{"formula": "MoVZr2", "sg": "Fm-3m, cubic", "xc": "TPSS", "remark": "not the ground state", "mean density of states in a window of roughly ±0.2 eV centred on E_F [states/eV per atom]": 1.200, "⟨v_F⟩ [10⁵ m/s]": 3.867, "degree of spin polarisation around E_F [%]": -8.00, "largest local spin magnetic moment μ_spin [μ_B]": 2.004}
{"formula": "B19 PtMo", "xc": "revTPSS", "mean density of states in a window of roughly ±0.2 eV centred on E_F [states/eV per atom]": 0.710, "⟨v_F⟩ [10⁵ m/s]": 3.753}
{"formula": "MoLaRa2O6", "sg": "Fm-3m, cubic", "case": "-1% biaxial strain in the (001) plane", "xc": "r2SCAN+SOC", "mean density of states in a window of roughly ±0.2 eV centred on E_F [states/eV per atom]": 0.413, "E(ε) − E(0) [meV atom⁻¹]": 3.042, "direction-averaged in-plane stress σ_ip (positive for tension) [GPa]": -3.021}
{"formula": "Al3CuFe2", "sg": "P4/mmm, tetragonal", "case": "-0.75% uniaxial strain along [110]", "xc": "LDA", "mean density of states in a window of roughly ±0.2 eV centred on E_F [states/eV per atom]": 0.852, "degree of spin polarisation around E_F [%]": -11.98, "largest local spin magnetic moment μ_spin [μ_B]": 0.103}
{"formula": "AlPt2HfCa", "sg": "I-4m2, tetragonal", "xc": "PBEsol", "mean density of states in a window of roughly ±0.2 eV centred on E_F [states/eV per atom]": 0.673, "unscreened plasma energy averaged over polarisation directions [eV]": 3.911, "in-plane Drude plasma frequency [eV]": 4.106, "intraband plasma energy for polarisation parallel to the c axis [eV]": 3.488, "directionally averaged resistivity–mean free path product [10⁻¹⁶ Ω m²]": 14.31, "basal-plane ρλ [10⁻¹⁶ Ω m²]": 13.12}
{"formula": "ReSSe", "sg": "C2/m", "xc": "r2SCAN+rVV10", "mean density of states in a window of roughly ±0.2 eV centred on E_F [states/eV per atom]": 0.734}
{"formula": "SnAgNi2", "sg": "P63/mmc, hexagonal", "xc": "LDA", "mean density of states in a window of roughly ±0.2 eV centred on E_F [states/eV per atom]": 0.608}
{"formula": "Al4Ni3Pt", "sg": "Im-3m, cubic", "xc": "HSE06", "mean density of states in a window of roughly ±0.2 eV centred on E_F [states/eV per atom]": 0.273}